Within r2SCAN+rVV10, indium-doped Al0.83Sc0.17N, rocksalt phase, doping level 2.08% of cation sites (zero pressure, one Al39Sc8InN48 SQS) (remark: not checked against measurements) is found to have an a lattice parameter of 4.143 Å.

AlCl2F(ads) → AlClF(ads) + Cl(ads) on Al-terminated γ-TiAl(110) was studied in harmonic transition-state theory on r2SCAN+rVV10//rev-vdW-DF2 (remark: the same calculation in rev-vdW-DF2 missed its lab check on barriers; the slab's lower magnetic state isn't used), where its log10(k_1/s⁻¹), forward step, T = 200 °C equals 8.7, its log10(k_1/s⁻¹), forward step, T = 300 °C equals 9.5, its log10(k_1/s⁻¹), forward step, T = 400 °C equals 10.0, its log10 of the reverse rate coefficient in s⁻¹ per surface site at 300 °C, for unit coverages of the reacting species equals 11.8 and its log10 of the fraction of gas-phase collisions with the surface that lead to reaction at 300 °C equals 0.0.

Within r2SCAN with HSE06 band edges, Er at the C position in 4H-silicon carbide (substitutional site 2a, coordination number 4 with Si ligands, mean bond length at the site 1.89 Å) (remark: this method missed its lab check on levels) is found to have a zero-phonon line for hole capture in charge state -1 of 2.57 eV, a d_FC (hole capture, initial charge state -1) of 0.31 eV, a mean energy of the phonons coupled to hole capture by a centre of charge -1 of 66 meV, a HR factor S, lower limit (h⁺ capture, charge state -1) of 4.7, a classical activation energy for non-radiative capture of a hole by the defect with charge -1 of 4.08 eV and a photoluminescence linewidth at 300 K for recombination of a valence-band hole with the defect in charge state -1 of 0.37 eV.

the reaction hfac* + CH3CH2OH* → Hhfac* + CH3CH2O* on Rh(111) (Hhfac: hexafluoroacetylacetone (enol), hfac: hexafluoroacetylacetonate) was studied in harmonic transition-state theory on r2SCAN+rVV10//rev-vdW-DF2 (remark: the same calculation in rev-vdW-DF2 missed its lab check on barriers; a lower minimum lies just before the saddle; the slab's lower magnetic state isn't used), where its 200 °C forward rate constant per site at unit coverages, log10(k/s⁻¹) equals 11.0, its 300 °C forward rate constant per site at unit coverages, log10(k/s⁻¹) equals 11.0 and its 400 °C forward rate constant per site at unit coverages, log10(k/s⁻¹) equals 11.0.

Within r²SCAN, the Σ29 (423)[11-2] symmetric tilt grain boundary in bcc Ta (remark: this method missed its lab check) is found to have a grain boundary energy of 1.345 J/m^2 and an interface excess volume per area of 0.11 Å.

Within rev-vdW-DF2//r2SCAN+rVV10, ethanol adsorbed on clean C54-TiSi2(001) surface (slab cell with a surface area of 1.57 nm²) (remark: not checked against measurements; the slab has a lower form) is found to have a non-dissociative adsorption energy (negative if bound) of -1.15 eV.

Gd at the Ga position in GaAs (gallium arsenide) (charge state 0, 1×10²⁰ defects per cm³) was studied in r2SCAN + T-matrix and Boltzmann transport (remark: this method missed its lab check), where its mean phonon relaxation rate due to defect scattering at 0.5 THz equals 0.22 ns⁻¹, its mean phonon relaxation rate due to defect scattering at 1 THz equals 13 ns⁻¹, its mean phonon relaxation rate due to defect scattering at 1.5 THz equals 90 ns⁻¹, its mean phonon relaxation rate due to defect scattering at 2 THz equals 100 ns⁻¹, its mean phonon relaxation rate due to defect scattering at 3 THz equals 55 ns⁻¹ and its mean phonon relaxation rate due to defect scattering at 4 THz equals 6.7 ns⁻¹.

splitting of chemisorbed CH3CH2CHC into adsorbed CH3CHCHC and a hydrogen adatom on Al-terminated θ-CuAl2(001) was studied in rev-vdW-DF2, where its C-H bond length in the transition state (breaking bond) equals 1.64 Å, its magnitude of the imaginary frequency at the transition state in the rigid-slab approximation equals 783 cm^-1, its q_ads(TS), net Bader charge equals -2.31 e and its ZPE difference between transition state and initial state equals -0.18 eV.

the aqueous conversion of [Hf(SO4)2(H2O)4] (dodecahedral, singlet, ligand bound by 4 sulfuryl O) to [Hf(SO4)2(H2O)6] (square antiprismatic, singlet, ligand bound by 2 sulfuryl O) (balanced by liquid water; ligand, in any protonation state: sulfate) was studied in LC-ωPBE-D3(BJ)/SMD//B3LYP-D4 with no outer waters (remark: not checked against measurements), where its standard Gibbs energy change at 25 °C equals 26.5 kJ mol⁻¹.

Within r²SCAN, an α-In2Se3-type In2S3 monolayer (biaxial strain: -4%, starting geometry for relaxation: polar, metal coordination: 4 (bottom), 6 (top)) (remark: not checked against measurements; another form is lower than the polar one) is found to have an a of 3.733 Å, a thickness t between the top and bottom planes of atoms of 6.55 Å, a height of the middle anion above the metals' mean of 0.353 Å, a 2D polarization P_z (+z upward, normal to the layers) of -14.88 pC/m, an electrostatic potential step ΔV (upper minus lower vacuum) of -1.681 V and a mean in-plane 2D stress (positive if tensile) of -5.54 N/m.

Rh adatom on free-standing single-layer 1T-PtSe2 with a V_Pt monovacancy (at the site where it settles coming from above, 47 atoms per repeat unit of the sheet) was studied in HSE06+rVV10 on r2SCAN+rVV10 geometries, where its E_HOMO vs. vacuum level on the side with the atom equals -5.40 eV and its ε_LUMO relative to E_vac on the atom's side equals -4.54 eV.

an extra Zn atom in borosilicate glass with four B to 15 Si (Fermi level at mid-gap) was studied in HSE06 on r2SCAN geometries (remark: not checked against measurements; the glass is a bond-switching model; no lower charge was tried), where its most stable charge state equals 0.00 e.

Within scalar-relativistic r2SCAN, an isolated pair of neutral Mn and Y atoms (lowest electronic state found) is found to have a HOMO level at 2 Å separation of -3.11 eV and a HOMO level at 2.2 Å separation of -2.85 eV.

The reaction Al-O + H2O → Al-OH + H-O of one molecule with one Al-O bond in glassy Zr2Al2O7 (one typical bond, r(Al–O) = 1.82 Å, CN(attacked Al) = 5 O, CN(leaving O) = 1 Al + 2 Zr, θ at O = 108°, 136° relative to the bond) was studied in r2SCAN+rVV10 (remark: barely checked against measurements; a learned potential made the glass; other bonds change too; probably about 0.2 eV too low, to judge by coupled cluster on molecules; the search is unsure in glasses with a metal; the attacked bond doesn't fully break; a higher saddle may lie on the way), where its ΔE‡ (relative to the separated gas molecule and glass) equals 1.18 eV.

The removal of one surface atom as SiF4(g) on α-cristobalite SiO2(101) surface carrying 4.9 fluorine atoms per nm² on which 1.8 oxygen atoms per nm² have then been exchanged for 2 F apiece (A = 1.63 nm² per surface cell) was studied in r2SCAN+rVV10 (remark: not checked against measurements; an upper bound), where its minimum removal energy over the sites sampled, any ligands coming from the surface equals 2.67 eV.

A defect pair of C at the Al position and interstitial O in sapphire (alumina) (charge -1, C1 symmetry, local vibrational mode: the 2nd highest of 3, mainly a stretch of O-C) was studied in PBEsol at r2SCAN's lattice (remark: its lab check passed, but had no case like this), where its harmonic frequency equals 1171 cm^-1.

Within GGA-PBEsol, TaN (tantalum nitride) (space group P-6m2, hexagonal) (WC-type, [2-1-10] tension under a constant hydrostatic tensile stress of 2 GPa, other stress components relaxed, stress and strain relative to the hydrostatic state) is found to have a true stress σ at a tensile strain of 1% of 5.57 GPa, a true stress σ at a tensile strain of 2.5% of 13.5 GPa, a true stress σ at a tensile strain of 5% of 25.3 GPa, a true stress σ at a tensile strain of 7.5% of 35.3 GPa, a true stress σ at a tensile strain of 10% of 43.5 GPa and a true stress σ at a tensile strain of 12.5% of 50.2 GPa.

Within r2SCAN+rVV10, single W adatom on a free-standing pristine InSe monolayer (at the preferred binding site) is found to have an out-of-plane distance from the centre plane of the sheet of 0.00 Å, a net atomic charge of W from Bader analysis of 0.02 e, a local magnetic moment on the W atom from Hirshfeld partitioning of 1.44 μ_B, a total magnetic moment of 2 μ_B and a shortest W-In distance of 2.75 Å.

The reaction GeH2(g) → GeH2* (addition to dangling bonds; the Ge atom bridges the two sites) at the two atoms of the upper terrace's last dimer (bare Si and bare Si) on rebonded SB steps on clean Si(001)-(2×1) (lateral cell area of 4.73 nm²) was studied in r2SCAN+rVV10 (remark: other bonds change too; the product isn't quite the equation's; the steps were kept buckled, though a level form with spins is lower in some methods), where its change in zero-point energy from the separated reactants to the product equals 0.12 eV.

wurtzite-structure AlN containing 12.5 at.% calcium and 12.5 at.% germanium relative to total cations (zero pressure, one Al36Ca6Ge6N48 SQS) was studied in r2SCAN+rVV10, where its ECN of N equals 3.6 and its mean bond distance of N to its bonded neighbours equals 1.901 Å.

the gas-phase reaction BMe2I → BMeI + Me was studied in PBE0-D3(BJ), where its d_reactant(B-C), leaving ligand equals 1.554 Å, its sum of Wiberg-Mayer bond orders to the leaving ligand equals 1.06, its relaxed force constant of the dissociating bond equals 382 N/m, its total Bader charge of the departing ligand in the reactant complex equals -0.65 e and its vertical electronic dissociation energy (unrelaxed fragments) equals 486 kJ mol⁻¹.

Within scalar-relativistic Hartree-Fock, an isolated pair of neutral Cl and La atoms (lowest electronic state found, spin-unrestricted) (remark: unlike r2SCAN's) is found to have a 2M_S at R = 0.3 Å of 2, a 2M_S at R = 0.4 Å of 0.00, a 2M_S at R = 0.9 Å of 2, a 2M_S at R = 1.3 Å of 4 and a 2M_S at R = 2 Å of 0.00.

The reaction [C4H4N]* + HfCl4 → Cl* + [C4H4N]HfCl3 at a full inhibitor layer of pyrrole (bound by pyrrole + OH* → C4H4N* + H2O; 3.3 per nm²) on amorphous HfO2 with 6.7 OH per nm² (1.19 nm² cell, gas at 10 Pa) was studied in transition-state theory on optB88-vdW//r2SCAN+rVV10 (remark: not checked against measurements; from a constrained structure, not a true saddle; in the adsorbed product the ligand only bridges to the surface; one patch of a glass that a learned potential made; other bonds change too; the products lie above the transition state; with estimated vibrations), where its log10 of the reverse rate constant in s⁻¹ at 250 °C equals 8.6.

the gas-phase reaction C6H5NH2 + SiCl(OSiH3)3 → HCl + Si(OSiH3)3(NHC6H5) (second reactant: a molecular model of a chloride; surface modeled: silica) was studied in PW6B95-D3(BJ)//ωB97X-D3(BJ) (remark: not checked against measurements), where its singlet TS enthalpy at 298 K with respect to the isolated reactants (step 2 of 2) equals 2.9 kJ mol⁻¹.

Within DD-r2SCAN, a defect pair of C at the O position and a H interstitial defect in monoclinic zirconia (minimum-energy configuration at every charge state) (remark: not checked against measurements) is found to have a lowest eigenvalue of the elastic dipole tensor in charge state +3, with the Fermi level at the VBM (positive for lattice expansion) of 2.3 eV, an elastic dipole tensor, middle principal component, q = +3, E_F at VBM, positive if the defect expands the lattice of 11.8 eV and a highest elastic dipole principal value for the defect with charge +3, Fermi level at the top of the valence band (expansion positive) of 17.7 eV.

Within HSE, Mg at the Li position in ferroelectric lithium tantalate (space group R3c, rhombohedral) (remark: a less sure level; may be too deep; the host's gap is unsure; this method missed its lab check) is found to have a transition level ε(0/1+) measured from the VBM of 5.25 eV and a transition level ε(0/1+) measured down from the CBM of 0.24 eV.

Within PBEsol + Boltzmann transport with electron-phonon scattering, Li2PtIn (space group F-43m, cubic) (remark: the same calculation in r2SCAN missed its lab check on Hall coefficients for a constant mean free path) is found to have an initial slope dρ_H/dB of the ordinary Hall resistivity at 295 K (negative if electron-like) of 0.958 ×10⁻¹⁰ m³/C and a μ_Hall (T = 295 K, e-ph scattering only) of 11 cm2/V·s.

Within r²SCAN, the fcc Cu(111) / 3 atomic planes of N-terminated rock-salt TiN(111) / fcc Cu(111) junction (listed from the bottom up, matched at 13:9:13 surface cells, strained by up to 1%, each crystal's close-packed rows turned from the last one's by 14° then 14°, the two leads aligned) (remark: an idealized interface) is found to have an interplanar separation across the TiN/upper Cu interface of 1.60 Å, a minimum N-Cu distance at the interface between the TiN and the upper Cu of 1.86 Å and a minimum Ti-Cu distance at the interface between the TiN and the upper Cu of 2.72 Å.

A Cl atom (in Cl3Hf; bonded to Hf; Cl-Hf 2.35 Å; one of 2 alike) of the adsorbed product of the step O-H* + HfCl4 → O-HfCl3* + HCl on hydroxylated (001) surface of anatase TiO2 with 4.7 terminal OH groups per nm² (coverage 0.78 × 10¹⁴ cm⁻²) was studied in HSE06 ΔSCF on r2SCAN+rVV10 geometries (remark: its lab check passed, but had no case like this; the real surface's full reconstruction is left out; the product may have lower forms), where its Cl 2p3/2 binding energy (referenced to the vacuum level of the adsorbate-free surface, calibrated to one measured line) equals 203.84 eV.

Within r²SCAN, a Ga atom (bonded to 4 O; 3.18 Å from the defect) at interstitial H (charge +1; as a hydroxyl; nearest metals Ga at 2.2 Å, Zn at 2.4 Å, Zn at 2.5 Å, Zn at 2.6 Å and Ga at 2.7 Å) in amorphous Ga-Zn oxide (Ga:Zn = 1:1) (remark: such values missed their lab check; a learned potential made the glass) is found to have a ⁷¹Ga C_Q of -15.8 MHz and a η (EFG) of 0.89.

Within rev-vdW-DF2 on r2SCAN+rVV10 geometries, the reaction Si-H + H2 → Si-H + H2 of one molecule with one Si-H bond in hydrogenated amorphous silicon carbide (SiC:H) with 42% H (modelled as Si40C44H60) (at one 1.47 Å bond picked for a low transition state, with the attacked Si bonded to 1 H and 3 C, and the leaving H to 1 Si) (remark: not checked against measurements; the glass is a bond-switching model) is found to have a pre-reactive complex energy relative to the separated reactants (free molecule and empty glass) of 0.02 eV.

Interstitial O paired with Al substituting for Mo in Mo (molybdenum) (space group Im-3m, cubic) (108-site supercell, pair separation 3.34 Å, 2 common host neighbors, O coordinated by 4 Mo) was studied in PBEsol on rescaled r2SCAN geometries (remark: not checked against measurements; the interaction reaches far, so further shells and periodic images may matter), where its E_b (positive if bound) equals 0.148 eV.